Calculated properties

Crystal, Space group, System, Theory, Remark, Result
MoCo₅, No. 189, -, HSE06, -, net magnetic moment 1.49 μB per atom
Ca₆InGaO₂, No. 225, -, LDA, -, volume 21.0 Å³ per atom
rock salt ZnO, No. 225, -1% uniaxial deformation along [111], rigid-ion Morse (force field), -, "energy relative to the unstrained cell 0.861 meV/atom; uniaxial stress, positive in tension -3.029 GPa"
Ba2SbBr, R-3m, -, GGA-PBEsol, doubtful, mean electronic relative permittivity 7.254; long-wavelength refractive index (mean over directions) 2.693